Computed values

Within transition-state theory on optB88-vdW//r2SCAN+rVV10, the reaction O-H* + TiI4 → O-TiI3* + HI on amorphous SiO2 with 4.1 OH per nm² (1.45 nm² cell, gas at 10 Pa) (remark: not checked against measurements; one patch of a glass that a learned potential made; the slab has a lower form) is found to have an Arrhenius desorption energy E_des of the gaseous product, T = 250 °C of 0.23 eV and a base-10 logarithm of the product desorption rate constant in s⁻¹ at 250 °C of 12.0.
Within transition-state theory on ωB97M-V//r2SCAN+rVV10, the reaction Mo(cht)(CO)3 → Mo(cht)(CO)2* + CO (Mo(cht)(CO)3 = tricarbonyl(cycloheptatriene)molybdenum) on amorphous Si3N4 with 4.3×10¹⁴ cm⁻² NH2 and 4.3×10¹⁴ cm⁻² NH (lateral cell area 1.16 nm², under 10 Pa of gas) (remark: not checked against measurements; its edge-sharing tetrahedra may be unusually reactive; one patch of a glass that a learned potential made; the slab has a lower form) is found to have an Arrhenius desorption energy E_des of the gaseous product, T = 250 °C of 0.09 eV and a base-10 logarithm of the product desorption rate constant in s⁻¹ at 250 °C of 12.8.
The reaction O-H* + SiPh(OMe)3 → O-SiPh(OMe)2* + MeOH (SiPh(OMe)3 = trimethoxy(phenyl)silane) on amorphous HfO2 with 6.7×10¹⁴ OH/cm² (lateral cell area 1.19 nm², under 10 Pa of gas) was studied in transition-state theory on ωB97M-V//r2SCAN+rVV10 (remark: not checked against measurements; one patch of a glass that a learned potential made), where its Arrhenius desorption energy E_des of the gaseous product, T = 250 °C equals 0.54 eV and its base-10 logarithm of the product desorption rate constant in s⁻¹ at 250 °C equals 11.2.
Within transition-state theory on ωB97M-V//r2SCAN+rVV10, the reaction O-H* + MoO2Br2 → O-MoO2Br* + HBr on amorphous TiO2 with 4.1×10¹⁴ OH/cm² (lateral cell area 1.46 nm², under 10 Pa of gas) (remark: not checked against measurements; one patch of a glass that a learned potential made) is found to have an Arrhenius desorption energy E_des of the gaseous product, T = 250 °C of 0.38 eV and a base-10 logarithm of the product desorption rate constant in s⁻¹ at 250 °C of 11.5.